At the r2SCAN meta-GGA level, TaWSi4 (C2/m) (+2.4% biaxial strain in the (010) plane) shows a DOS within ~0.2 eV of E$_F$ of 0.258 states/eV per atom.